compound	symmetry	system	theory	calculated minimum direct band gap [eV]
BaPbSn2O6	Pm	on the lattice of BaPbTi2O6	PBEsol	2.381